Relaxed structures from a DFT study of F at the Σ17 (410)[001] symmetric tilt grain boundary in fcc Cu

They can include metastable forms and reference structures, such as a clean host or a free molecule. Learned potentials proposed many of the starting structures, and made any amorphous part.

A periodic cell (Cu161F), relaxed in r2SCAN with the first 27 atoms held:
162
Lattice="5.3635 -7.3714 0 5.3635 7.3714 0 0 0 23.923" pbc="T T T"
Cu 3.576 -4.219 0
Cu 7.151 -4.219 0
Cu 1.788 -2.368 0
Cu 5.363 -2.368 0
Cu 8.939 -2.368 0
Cu 3.576 -0.563 0
Cu 7.151 -0.563 0
Cu 5.363 3.152 0
Cu 5.363 6.808 0
Cu 5.363 -5.794 1.153
Cu 3.576 1.577 1.153
Cu 7.151 1.577 1.153
Cu 1.788 -0.205 1.53
Cu 5.363 -0.205 1.53
Cu 8.939 -0.205 1.53
Cu 3.576 -2.046 1.851
Cu 7.151 -2.046 1.851
Cu 5.363 5.325 1.851
Cu 3.576 -2.046 22.072
Cu 7.151 -2.046 22.072
Cu 5.363 5.325 22.072
Cu 1.788 -0.205 22.393
Cu 5.363 -0.205 22.393
Cu 8.939 -0.205 22.393
Cu 5.363 -5.794 22.77
Cu 3.576 1.577 22.77
Cu 7.151 1.577 22.77
Cu 5.363 -3.658 2.198
Cu 3.577 3.713 2.198
Cu 7.15 3.712 2.196
Cu 1.788 2.013 2.735
Cu 5.364 2.013 2.737
Cu 8.939 2.013 2.738
Cu 5.363 -7.17 3.207
Cu 3.576 0.201 3.208
Cu 7.153 0.203 3.205
Cu 1.789 -1.541 3.615
Cu 5.364 -1.54 3.614
Cu 8.942 -1.54 3.613
Cu 3.575 -3.238 4.029
Cu 7.152 -3.237 4.028
Cu 5.367 4.133 4.027
Cu 5.365 -4.951 4.441
Cu 3.575 2.42 4.437
Cu 7.153 2.422 4.442
Cu 1.789 0.669 4.896
Cu 5.366 0.669 4.9
Cu 8.942 0.671 4.899
Cu 7.156 -1.074 5.349
Cu 3.58 -1.078 5.361
Cu 5.365 6.294 5.359
Cu 5.368 -2.801 5.782
Cu 3.58 4.57 5.78
Cu 7.159 4.571 5.789
Cu 3.585 -4.519 6.194
Cu 7.156 -4.517 6.19
Cu 5.361 2.849 6.188
Cu 5.374 -6.24 6.616
Cu 3.571 1.129 6.614
Cu 7.158 1.129 6.614
Cu 1.791 -0.62 7.074
Cu 5.376 -0.613 7.071
Cu 8.943 -0.614 7.073
Cu 3.584 -2.377 7.542
Cu 7.162 -2.357 7.525
Cu 5.367 4.993 7.529
Cu 7.15 3.277 7.939
Cu 5.38 -4.072 7.965
Cu 3.578 3.295 7.957
Cu 5.356 1.587 8.341
Cu 1.795 1.6 8.37
Cu 8.959 1.587 8.352
Cu 3.567 -0.161 8.758
Cu 7.165 -0.157 8.792
Cu 5.381 7.207 8.757
Cu 1.78 -1.991 9.232
Cu 5.371 -1.912 9.201
Cu 8.936 -1.934 9.223
Cu 3.578 -3.691 9.777
Cu 7.208 -3.637 9.754
Cu 5.353 3.684 9.793
Cu 5.398 -5.277 10.138
Cu 7.154 2.045 10.089
Cu 3.559 2.093 10.153
Cu 1.79 0.224 10.432
Cu 8.976 0.241 10.41
Cu 5.329 0.281 10.396
Cu 3.551 -1.558 10.809
Cu 5.344 5.816 10.815
F 6.508 -2.192 11.121
Cu 7.162 0.498 11.892
Cu 7.154 4.206 11.895
Cu 5.378 -6.805 11.967
Cu 3.581 0.548 11.972
Cu 1.81 2.333 11.999
Cu 5.436 2.288 11.968
Cu 8.886 2.295 11.956
Cu 3.779 4.085 12.135
Cu 5.169 -3.332 12.284
Cu 7.241 -1.644 12.966
Cu 3.518 -1.591 13.128
Cu 5.418 5.784 13.121
Cu 5.385 0.142 13.462
Cu 8.943 0.148 13.46
Cu 1.794 0.201 13.517
Cu 5.35 -5.359 13.842
Cu 7.157 1.946 13.816
Cu 3.613 2.022 13.828
Cu 3.529 -3.745 14.173
Cu 7.17 -3.746 14.17
Cu 5.426 3.63 14.163
Cu 5.388 -2.054 14.641
Cu 8.949 -2.06 14.654
Cu 1.787 -2.006 14.75
Cu 7.163 -0.283 15.113
Cu 3.598 -0.213 15.168
Cu 5.359 7.16 15.173
Cu 1.801 1.529 15.592
Cu 5.385 1.506 15.57
Cu 8.933 1.506 15.574
Cu 5.365 -4.146 15.995
Cu 3.599 3.22 15.995
Cu 7.16 3.218 15.986
Cu 3.594 -2.423 16.395
Cu 7.162 -2.446 16.398
Cu 5.359 4.947 16.402
Cu 5.383 -0.692 16.841
Cu 8.936 -0.689 16.847
Cu 1.796 -0.662 16.87
Cu 5.361 -6.296 17.316
Cu 3.594 1.071 17.317
Cu 7.157 1.054 17.296
Cu 3.576 -4.569 17.738
Cu 7.159 -4.571 17.744
Cu 5.379 2.801 17.739
Cu 5.367 -2.848 18.149
Cu 7.157 4.531 18.14
Cu 3.581 4.522 18.151
Cu 3.585 -1.115 18.569
Cu 7.155 -1.123 18.572
Cu 5.365 6.259 18.57
Cu 1.793 0.637 19.03
Cu 5.372 0.629 19.024
Cu 8.938 0.63 19.023
Cu 5.363 -4.984 19.487
Cu 3.583 2.387 19.486
Cu 7.155 2.384 19.479
Cu 3.574 -3.262 19.898
Cu 7.153 -3.266 19.903
Cu 5.369 4.11 19.897
Cu 1.79 -1.558 20.307
Cu 5.365 -1.563 20.31
Cu 8.942 -1.562 20.31
Cu 5.364 -7.188 20.718
Cu 3.578 0.183 20.719
Cu 7.153 0.182 20.72
Cu 1.789 1.999 21.188
Cu 5.367 1.998 21.184
Cu 8.938 1.998 21.185
Cu 5.362 -3.665 21.726
Cu 3.577 3.706 21.727
Cu 7.153 3.706 21.723

A periodic cell (Cu162F), relaxed in r2SCAN with the first 27 atoms held:
163
Lattice="5.3635 -7.3714 0 5.3635 7.3714 0 0 0 23.923" pbc="T T T"
Cu 3.576 -4.219 0
Cu 7.151 -4.219 0
Cu 1.788 -2.368 0
Cu 5.363 -2.368 0
Cu 8.939 -2.368 0
Cu 3.576 -0.563 0
Cu 7.151 -0.563 0
Cu 5.363 3.152 0
Cu 5.363 6.808 0
Cu 5.363 -5.794 1.153
Cu 3.576 1.577 1.153
Cu 7.151 1.577 1.153
Cu 1.788 -0.205 1.53
Cu 5.363 -0.205 1.53
Cu 8.939 -0.205 1.53
Cu 3.576 -2.046 1.851
Cu 7.151 -2.046 1.851
Cu 5.363 5.325 1.851
Cu 3.576 -2.046 22.072
Cu 7.151 -2.046 22.072
Cu 5.363 5.325 22.072
Cu 1.788 -0.205 22.393
Cu 5.363 -0.205 22.393
Cu 8.939 -0.205 22.393
Cu 5.363 -5.794 22.77
Cu 3.576 1.577 22.77
Cu 7.151 1.577 22.77
Cu 5.362 -3.653 2.185
Cu 3.574 3.717 2.189
Cu 7.144 3.719 2.187
Cu 1.786 2.024 2.727
Cu 5.36 2.022 2.727
Cu 8.934 2.028 2.716
Cu 5.361 -7.159 3.198
Cu 3.571 0.211 3.201
Cu 7.143 0.209 3.196
Cu 1.783 -1.53 3.608
Cu 5.353 -1.534 3.606
Cu 8.936 -1.531 3.607
Cu 3.56 -3.227 4.016
Cu 7.143 -3.222 4.011
Cu 5.357 4.146 4.023
Cu 5.348 -4.932 4.416
Cu 3.576 2.437 4.427
Cu 7.144 2.436 4.421
Cu 1.781 0.69 4.886
Cu 5.359 0.681 4.886
Cu 8.925 0.695 4.865
Cu 3.565 -1.061 5.347
Cu 7.133 -1.062 5.337
Cu 5.36 6.319 5.339
Cu 5.332 -2.788 5.766
Cu 3.566 4.591 5.77
Cu 7.146 4.593 5.775
Cu 7.136 -4.491 6.14
Cu 3.554 -4.489 6.179
Cu 5.372 2.866 6.175
Cu 5.333 -6.203 6.582
Cu 3.578 1.142 6.593
Cu 7.149 1.158 6.595
Cu 8.919 -0.575 7.012
Cu 1.777 -0.578 7.063
Cu 5.352 -0.6 7.062
Cu 7.111 -2.377 7.484
Cu 3.55 -2.327 7.547
Cu 5.358 5.025 7.489
Cu 3.589 3.283 7.902
Cu 5.32 -4.037 7.959
Cu 7.137 3.338 7.967
Cu 1.76 1.664 8.245
Cu 5.383 1.599 8.334
Cu 8.907 1.66 8.358
Cu 7.166 -0.138 8.735
Cu 5.297 7.259 8.715
Cu 3.582 -0.139 8.781
Cu 8.887 -1.958 9.068
Cu 1.708 -1.855 9.22
Cu 5.41 -1.893 9.202
Cu 7.178 -3.697 9.763
Cu 3.453 -3.557 9.805
Cu 5.361 3.704 9.753
Cu 5.3 -5.223 10.138
Cu 3.614 2.069 10.088
Cu 1.744 0.458 10.241
Cu 7.156 2.122 10.181
Cu 5.431 0.286 10.395
Cu 8.923 0.313 10.409
Cu 7.311 -1.556 10.813
Cu 5.05 5.793 10.78
F 4.453 -2.229 11.092
Cu 1.899 -1.405 11.61
Cu 5.433 -6.872 11.94
Cu 3.551 0.435 11.863
Cu 7.161 0.55 11.994
Cu 1.86 2.282 11.968
Cu 5.268 2.255 11.985
Cu 9.007 2.255 12.042
Cu 3.537 4.141 12.093
Cu 5.566 -3.389 12.389
Cu 7.109 3.782 12.386
Cu 3.699 -1.685 13.103
Cu 7.199 -1.608 13.145
Cu 5.356 5.684 13.119
Cu 1.841 0.121 13.544
Cu 5.362 0.131 13.496
Cu 8.989 0.12 13.504
Cu 3.589 1.9 13.833
Cu 5.433 -5.45 13.87
Cu 7.17 1.892 13.937
Cu 3.631 -3.822 14.224
Cu 7.227 -3.789 14.209
Cu 5.341 3.549 14.219
Cu 1.837 -2.117 14.664
Cu 5.422 -2.086 14.743
Cu 8.969 -2.068 14.746
Cu 3.615 -0.306 15.191
Cu 7.175 -0.275 15.209
Cu 5.399 7.087 15.189
Cu 1.826 1.461 15.619
Cu 5.37 1.458 15.624
Cu 8.982 1.456 15.621
Cu 5.404 -4.199 16.027
Cu 3.595 3.17 16.02
Cu 7.173 3.178 16.03
Cu 3.602 -2.484 16.429
Cu 7.185 -2.473 16.446
Cu 5.4 4.899 16.415
Cu 1.816 -0.735 16.865
Cu 5.385 -0.724 16.895
Cu 8.967 -0.716 16.891
Cu 5.393 -6.343 17.34
Cu 3.593 1.023 17.341
Cu 7.17 1.036 17.341
Cu 3.599 -4.607 17.763
Cu 7.175 -4.605 17.771
Cu 5.377 2.77 17.765
Cu 5.382 -2.88 18.171
Cu 3.603 4.495 18.169
Cu 7.169 4.492 18.17
Cu 3.588 -1.15 18.592
Cu 7.17 -1.143 18.594
Cu 5.386 6.225 18.588
Cu 1.803 0.603 19.043
Cu 5.376 0.609 19.048
Cu 8.956 0.61 19.045
Cu 5.376 -5.006 19.503
Cu 3.587 2.365 19.503
Cu 7.162 2.367 19.501
Cu 3.586 -3.283 19.914
Cu 7.164 -3.279 19.913
Cu 5.376 4.091 19.916
Cu 1.796 -1.578 20.322
Cu 5.372 -1.577 20.321
Cu 8.951 -1.576 20.32
Cu 5.371 -7.202 20.728
Cu 3.581 0.169 20.729
Cu 7.159 0.171 20.728
Cu 1.792 1.99 21.194
Cu 5.369 1.99 21.194
Cu 8.943 1.99 21.195
Cu 5.367 -3.668 21.736
Cu 3.58 3.703 21.736
Cu 7.155 3.703 21.737

A periodic cell (Cu162F), relaxed in r2SCAN with the first 27 atoms held:
163
Lattice="5.3635 -7.3714 0 5.3635 7.3714 0 0 0 23.923" pbc="T T T"
Cu 3.576 -4.219 0
Cu 7.151 -4.219 0
Cu 1.788 -2.368 0
Cu 5.363 -2.368 0
Cu 8.939 -2.368 0
Cu 3.576 -0.563 0
Cu 7.151 -0.563 0
Cu 5.363 3.152 0
Cu 5.363 6.808 0
Cu 5.363 -5.794 1.153
Cu 3.576 1.577 1.153
Cu 7.151 1.577 1.153
Cu 1.788 -0.205 1.53
Cu 5.363 -0.205 1.53
Cu 8.939 -0.205 1.53
Cu 3.576 -2.046 1.851
Cu 7.151 -2.046 1.851
Cu 5.363 5.325 1.851
Cu 3.576 -2.046 22.072
Cu 7.151 -2.046 22.072
Cu 5.363 5.325 22.072
Cu 1.788 -0.205 22.393
Cu 5.363 -0.205 22.393
Cu 8.939 -0.205 22.393
Cu 5.363 -5.794 22.77
Cu 3.576 1.577 22.77
Cu 7.151 1.577 22.77
Cu 5.364 -3.661 2.182
Cu 3.577 3.71 2.185
Cu 7.15 3.71 2.186
Cu 1.79 2.007 2.722
Cu 5.364 2.005 2.725
Cu 8.939 2.007 2.722
Cu 5.364 -7.179 3.193
Cu 3.579 0.188 3.194
Cu 7.151 0.187 3.194
Cu 1.792 -1.553 3.6
Cu 5.367 -1.559 3.6
Cu 8.939 -1.554 3.601
Cu 3.579 -3.257 4.008
Cu 7.153 -3.257 4.008
Cu 5.365 4.116 4.013
Cu 5.366 -4.967 4.415
Cu 3.58 2.397 4.417
Cu 7.152 2.397 4.417
Cu 5.366 0.637 4.876
Cu 1.796 0.653 4.868
Cu 8.936 0.652 4.871
Cu 3.588 -1.108 5.334
Cu 7.149 -1.108 5.335
Cu 5.367 6.277 5.318
Cu 7.165 4.539 5.749
Cu 5.369 -2.832 5.758
Cu 3.573 4.538 5.75
Cu 3.576 -4.549 6.16
Cu 7.162 -4.549 6.16
Cu 5.369 2.8 6.152
Cu 5.37 -6.264 6.569
Cu 3.592 1.081 6.587
Cu 7.147 1.081 6.587
Cu 1.798 -0.646 7.015
Cu 8.944 -0.647 7.018
Cu 5.371 -0.671 7.066
Cu 5.371 4.95 7.435
Cu 3.584 -2.406 7.506
Cu 7.162 -2.405 7.509
Cu 5.372 -4.104 7.913
Cu 3.617 3.227 7.899
Cu 7.126 3.226 7.899
Cu 1.811 1.549 8.299
Cu 5.37 1.516 8.349
Cu 8.932 1.548 8.3
Cu 3.572 -0.213 8.745
Cu 7.173 -0.213 8.742
Cu 5.374 7.182 8.692
Cu 1.718 -1.999 9.113
Cu 9.033 -2.003 9.124
Cu 5.369 -2.026 9.28
Cu 3.507 -3.726 9.669
Cu 7.236 -3.724 9.669
Cu 5.378 3.644 9.771
Cu 5.371 -5.349 10.008
Cu 3.606 2.007 10.104
Cu 7.14 1.999 10.102
Cu 5.372 0.138 10.429
Cu 8.993 0.248 10.387
Cu 1.756 0.258 10.386
Cu 3.323 -1.613 10.771
Cu 7.408 -1.612 10.763
Cu 5.385 5.811 10.795
Cu 5.373 -6.802 11.959
F 5.369 -3.927 11.972
Cu 5.37 -1.874 11.956
Cu 3.561 0.479 11.958
Cu 7.184 0.477 11.959
Cu 1.895 2.346 11.961
Cu 5.373 2.265 11.96
Cu 8.849 2.339 11.96
Cu 3.715 4.164 11.95
Cu 7.034 4.159 11.981
Cu 5.368 5.808 13.125
Cu 3.335 -1.61 13.159
Cu 7.414 -1.616 13.15
Cu 5.37 0.14 13.49
Cu 1.753 0.253 13.533
Cu 8.99 0.252 13.532
Cu 3.604 2.003 13.816
Cu 7.138 2 13.817
Cu 5.371 -5.353 13.91
Cu 5.371 3.64 14.153
Cu 3.505 -3.728 14.252
Cu 7.236 -3.727 14.253
Cu 5.373 -2.026 14.643
Cu 1.713 -2.003 14.8
Cu 9.027 -2.003 14.802
Cu 3.57 -0.212 15.178
Cu 7.171 -0.214 15.176
Cu 5.37 7.181 15.227
Cu 1.809 1.546 15.622
Cu 5.37 1.513 15.574
Cu 8.933 1.547 15.622
Cu 5.372 -4.109 16.006
Cu 3.616 3.224 16.022
Cu 7.125 3.225 16.022
Cu 3.582 -2.407 16.412
Cu 7.16 -2.406 16.415
Cu 5.369 4.951 16.484
Cu 5.37 -0.671 16.858
Cu 1.796 -0.648 16.903
Cu 8.942 -0.646 16.905
Cu 3.591 1.079 17.335
Cu 7.147 1.08 17.335
Cu 5.369 -6.267 17.353
Cu 3.576 -4.551 17.761
Cu 7.161 -4.55 17.762
Cu 5.369 2.802 17.77
Cu 5.367 -2.835 18.163
Cu 3.572 4.538 18.171
Cu 7.163 4.538 18.171
Cu 3.586 -1.107 18.587
Cu 7.148 -1.107 18.588
Cu 5.368 6.277 18.603
Cu 5.367 0.637 19.044
Cu 1.797 0.651 19.053
Cu 8.937 0.651 19.052
Cu 5.364 -4.97 19.508
Cu 3.58 2.397 19.506
Cu 7.152 2.397 19.505
Cu 3.577 -3.257 19.914
Cu 7.152 -3.257 19.913
Cu 5.366 4.119 19.91
Cu 1.792 -1.553 20.321
Cu 5.364 -1.558 20.321
Cu 8.939 -1.554 20.321
Cu 5.364 -7.179 20.731
Cu 3.579 0.188 20.729
Cu 7.15 0.188 20.729
Cu 1.789 2.008 21.2
Cu 5.365 2.006 21.198
Cu 8.938 2.008 21.201
Cu 5.364 -3.661 21.74
Cu 3.578 3.711 21.735
Cu 7.15 3.711 21.736

A periodic cell (Cu162F), relaxed in r2SCAN with the first 27 atoms held:
163
Lattice="5.3635 -7.3714 0 5.3635 7.3714 0 0 0 23.923" pbc="T T T"
Cu 3.576 -4.219 0
Cu 7.151 -4.219 0
Cu 1.788 -2.368 0
Cu 5.363 -2.368 0
Cu 8.939 -2.368 0
Cu 3.576 -0.563 0
Cu 7.151 -0.563 0
Cu 5.363 3.152 0
Cu 5.363 6.808 0
Cu 5.363 -5.794 1.153
Cu 3.576 1.577 1.153
Cu 7.151 1.577 1.153
Cu 1.788 -0.205 1.53
Cu 5.363 -0.205 1.53
Cu 8.939 -0.205 1.53
Cu 3.576 -2.046 1.851
Cu 7.151 -2.046 1.851
Cu 5.363 5.325 1.851
Cu 3.576 -2.046 22.072
Cu 7.151 -2.046 22.072
Cu 5.363 5.325 22.072
Cu 1.788 -0.205 22.393
Cu 5.363 -0.205 22.393
Cu 8.939 -0.205 22.393
Cu 5.363 -5.794 22.77
Cu 3.576 1.577 22.77
Cu 7.151 1.577 22.77
Cu 5.365 -3.658 2.184
Cu 3.576 3.712 2.185
Cu 7.151 3.713 2.185
Cu 1.788 2.014 2.721
Cu 5.364 2.011 2.723
Cu 8.94 2.015 2.721
Cu 5.364 -7.173 3.192
Cu 3.577 0.195 3.193
Cu 7.152 0.195 3.193
Cu 1.79 -1.548 3.6
Cu 5.367 -1.55 3.603
Cu 8.94 -1.549 3.599
Cu 3.578 -3.247 4.013
Cu 7.152 -3.247 4.013
Cu 5.364 4.123 4.012
Cu 5.365 -4.956 4.42
Cu 3.576 2.41 4.414
Cu 7.155 2.409 4.415
Cu 1.79 0.663 4.868
Cu 5.367 0.655 4.872
Cu 8.942 0.662 4.87
Cu 3.58 -1.091 5.329
Cu 7.157 -1.09 5.331
Cu 5.367 6.285 5.322
Cu 5.37 -2.817 5.765
Cu 3.578 4.552 5.754
Cu 7.157 4.552 5.754
Cu 5.369 2.821 6.149
Cu 3.581 -4.535 6.165
Cu 7.158 -4.535 6.165
Cu 5.37 -6.252 6.578
Cu 3.578 1.106 6.582
Cu 7.162 1.107 6.581
Cu 1.79 -0.627 7.023
Cu 5.371 -0.628 7.031
Cu 8.952 -0.629 7.028
Cu 3.564 -2.388 7.493
Cu 7.181 -2.388 7.5
Cu 5.368 4.972 7.463
Cu 5.373 -4.1 7.929
Cu 3.607 3.25 7.905
Cu 7.135 3.248 7.904
Cu 1.793 1.568 8.318
Cu 5.37 1.558 8.318
Cu 8.95 1.564 8.321
Cu 3.568 -0.175 8.74
Cu 7.176 -0.174 8.738
Cu 5.373 7.202 8.716
Cu 1.734 -1.982 9.14
Cu 5.37 -1.94 9.104
Cu 9.013 -1.985 9.16
Cu 3.52 -3.708 9.682
Cu 7.222 -3.709 9.69
Cu 5.376 3.666 9.775
Cu 5.369 -5.287 10.103
Cu 3.59 2.042 10.106
Cu 7.159 2.039 10.107
Cu 8.982 0.246 10.412
Cu 1.765 0.259 10.408
Cu 5.375 0.287 10.389
Cu 3.343 -1.566 10.79
Cu 7.367 -1.558 10.781
Cu 5.391 5.826 10.812
F 5.352 -2.098 11.232
Cu 5.374 -6.763 11.98
Cu 3.578 0.532 11.962
Cu 7.168 0.534 11.965
Cu 5.37 2.315 11.978
Cu 1.851 2.357 11.967
Cu 8.899 2.358 11.968
Cu 3.651 4.189 11.975
Cu 7.093 4.18 12.039
Cu 5.381 -3.482 12.62
Cu 5.362 5.799 13.125
Cu 3.526 -1.615 13.158
Cu 7.232 -1.621 13.152
Cu 1.799 0.173 13.514
Cu 5.373 0.165 13.508
Cu 8.945 0.179 13.516
Cu 3.604 1.989 13.843
Cu 7.139 1.997 13.842
Cu 5.375 -5.444 13.945
Cu 3.541 -3.764 14.243
Cu 7.211 -3.766 14.248
Cu 5.366 3.64 14.165
Cu 1.769 -2.039 14.739
Cu 5.377 -2.028 14.737
Cu 8.972 -2.034 14.751
Cu 3.59 -0.232 15.196
Cu 7.154 -0.23 15.193
Cu 5.371 7.132 15.21
Cu 1.818 1.497 15.627
Cu 5.372 1.516 15.605
Cu 8.926 1.501 15.627
Cu 5.373 -4.149 16.033
Cu 3.6 3.21 16.023
Cu 7.142 3.213 16.022
Cu 3.576 -2.432 16.433
Cu 7.167 -2.432 16.437
Cu 5.371 4.934 16.443
Cu 1.798 -0.684 16.891
Cu 5.37 -0.682 16.89
Cu 8.941 -0.68 16.895
Cu 5.37 -6.299 17.339
Cu 3.59 1.063 17.348
Cu 7.148 1.065 17.347
Cu 3.577 -4.571 17.764
Cu 7.162 -4.572 17.764
Cu 5.369 2.796 17.774
Cu 5.367 -2.848 18.169
Cu 3.583 4.522 18.175
Cu 7.154 4.521 18.174
Cu 3.58 -1.121 18.596
Cu 7.155 -1.12 18.597
Cu 5.369 6.258 18.593
Cu 1.792 0.634 19.047
Cu 8.943 0.635 19.048
Cu 5.367 0.63 19.056
Cu 5.366 -4.983 19.503
Cu 3.578 2.387 19.508
Cu 7.155 2.387 19.508
Cu 3.577 -3.265 19.914
Cu 7.153 -3.265 19.914
Cu 5.366 4.109 19.916
Cu 1.789 -1.562 20.322
Cu 5.365 -1.564 20.323
Cu 8.942 -1.562 20.322
Cu 5.365 -7.188 20.729
Cu 3.576 0.181 20.732
Cu 7.154 0.182 20.732
Cu 1.787 2.001 21.199
Cu 5.365 2.002 21.198
Cu 8.941 2.002 21.199
Cu 5.364 -3.664 21.738
Cu 3.576 3.708 21.739
Cu 7.153 3.708 21.738

A periodic cell (Cu162F), relaxed in r2SCAN with the first 27 atoms held:
163
Lattice="5.3635 -7.3714 0 5.3635 7.3714 0 0 0 23.923" pbc="T T T"
Cu 3.576 -4.219 0
Cu 7.151 -4.219 0
Cu 1.788 -2.368 0
Cu 5.363 -2.368 0
Cu 8.939 -2.368 0
Cu 3.576 -0.563 0
Cu 7.151 -0.563 0
Cu 5.363 3.152 0
Cu 5.363 6.808 0
Cu 5.363 -5.794 1.153
Cu 3.576 1.577 1.153
Cu 7.151 1.577 1.153
Cu 1.788 -0.205 1.53
Cu 5.363 -0.205 1.53
Cu 8.939 -0.205 1.53
Cu 3.576 -2.046 1.851
Cu 7.151 -2.046 1.851
Cu 5.363 5.325 1.851
Cu 3.576 -2.046 22.072
Cu 7.151 -2.046 22.072
Cu 5.363 5.325 22.072
Cu 1.788 -0.205 22.393
Cu 5.363 -0.205 22.393
Cu 8.939 -0.205 22.393
Cu 5.363 -5.794 22.77
Cu 3.576 1.577 22.77
Cu 7.151 1.577 22.77
Cu 5.364 -3.661 2.185
Cu 3.572 3.71 2.184
Cu 7.15 3.709 2.179
Cu 1.787 2.008 2.725
Cu 5.359 2.008 2.718
Cu 8.941 2.008 2.718
Cu 5.365 -7.182 3.194
Cu 3.569 0.19 3.192
Cu 7.15 0.189 3.187
Cu 1.785 -1.559 3.598
Cu 5.358 -1.555 3.597
Cu 8.941 -1.556 3.597
Cu 3.57 -3.258 4.004
Cu 7.148 -3.253 4.013
Cu 5.361 4.112 4.003
Cu 5.363 -4.971 4.419
Cu 3.571 2.402 4.419
Cu 7.149 2.397 4.405
Cu 1.784 0.644 4.877
Cu 8.941 0.647 4.858
Cu 5.356 0.651 4.859
Cu 3.563 -1.106 5.325
Cu 7.15 -1.094 5.314
Cu 5.369 6.261 5.329
Cu 5.35 -2.828 5.746
Cu 3.584 4.543 5.748
Cu 7.145 4.527 5.751
Cu 3.57 -4.562 6.149
Cu 7.148 -4.552 6.161
Cu 5.365 2.815 6.151
Cu 5.363 -6.291 6.579
Cu 3.568 1.088 6.579
Cu 7.151 1.097 6.567
Cu 1.782 -0.677 7.046
Cu 5.348 -0.641 7.006
Cu 8.951 -0.643 7.012
Cu 7.147 -2.379 7.438
Cu 3.546 -2.423 7.483
Cu 5.384 4.949 7.506
Cu 5.329 -4.14 7.881
Cu 3.594 3.246 7.892
Cu 7.158 3.233 7.92
Cu 1.778 1.501 8.307
Cu 5.362 1.548 8.303
Cu 8.943 1.536 8.319
Cu 3.565 -0.228 8.723
Cu 7.146 -0.173 8.687
Cu 5.371 7.147 8.742
Cu 5.332 -1.99 9.111
Cu 8.937 -1.971 9.129
Cu 1.801 -2.041 9.254
Cu 7.109 -3.724 9.484
Cu 3.609 -3.728 9.763
Cu 5.342 3.635 9.757
Cu 3.56 1.969 10.026
Cu 5.375 -5.37 10.082
Cu 7.165 2.035 10.088
Cu 1.797 0.16 10.432
Cu 5.356 0.235 10.389
Cu 8.937 0.188 10.399
Cu 7.039 -1.473 10.7
Cu 3.658 -1.59 10.82
Cu 5.324 5.772 10.816
F 7.644 -3.252 11.483
Cu 7.154 4.19 11.793
Cu 5.349 -6.845 11.963
Cu 7.17 0.535 11.962
Cu 3.588 0.568 11.961
Cu 1.716 2.204 12.028
Cu 5.434 2.283 11.958
Cu 8.92 2.31 11.961
Cu 5.122 -3.179 12.291
Cu 4.053 4.206 12.408
Cu 3.446 -1.562 13.14
Cu 7.13 -1.564 13.157
Cu 5.595 5.824 13.164
Cu 8.963 0.142 13.509
Cu 5.359 0.166 13.502
Cu 1.813 0.267 13.551
Cu 5.332 -5.337 13.844
Cu 3.633 2.044 13.852
Cu 7.181 1.958 13.856
Cu 3.517 -3.724 14.206
Cu 7.15 -3.739 14.265
Cu 5.495 3.645 14.251
Cu 5.328 -2.038 14.696
Cu 8.999 -2.036 14.694
Cu 1.833 -1.97 14.858
Cu 3.598 -0.193 15.213
Cu 7.165 -0.234 15.197
Cu 5.383 7.177 15.213
Cu 1.806 1.548 15.63
Cu 5.396 1.518 15.61
Cu 8.949 1.515 15.608
Cu 5.354 -4.141 16.025
Cu 3.612 3.237 16.018
Cu 7.181 3.224 16.039
Cu 7.164 -2.42 16.416
Cu 3.607 -2.415 16.464
Cu 5.379 4.962 16.458
Cu 5.379 -0.674 16.882
Cu 8.952 -0.675 16.881
Cu 1.805 -0.635 16.929
Cu 3.597 1.093 17.35
Cu 7.167 1.071 17.344
Cu 5.37 -6.282 17.352
Cu 3.585 -4.566 17.776
Cu 7.163 -4.554 17.767
Cu 5.382 2.811 17.767
Cu 5.381 -2.841 18.175
Cu 3.582 4.532 18.169
Cu 7.166 4.542 18.177
Cu 3.593 -1.1 18.605
Cu 7.161 -1.113 18.591
Cu 5.369 6.269 18.603
Cu 5.377 0.641 19.051
Cu 8.944 0.638 19.053
Cu 1.797 0.654 19.064
Cu 5.369 -4.974 19.513
Cu 3.585 2.398 19.51
Cu 7.158 2.396 19.506
Cu 3.583 -3.255 19.915
Cu 7.159 -3.26 19.919
Cu 5.37 4.115 19.912
Cu 1.793 -1.554 20.325
Cu 5.371 -1.558 20.324
Cu 8.942 -1.559 20.323
Cu 5.365 -7.183 20.733
Cu 3.582 0.19 20.734
Cu 7.156 0.187 20.73
Cu 1.791 2.009 21.207
Cu 5.367 2.007 21.2
Cu 8.941 2.007 21.2
Cu 5.364 -3.661 21.741
Cu 3.579 3.71 21.741
Cu 7.154 3.711 21.737
